First-principles data

[HSE06] vacant O site in low-density amorphous InGaZnO₄ (mass density 5.53 g/cm³), 168-atom model no. 2 (remark: a learned potential made the glass; not checked against measurements): long-range migration barrier from the deepest site (charge +2) = 1.64 eV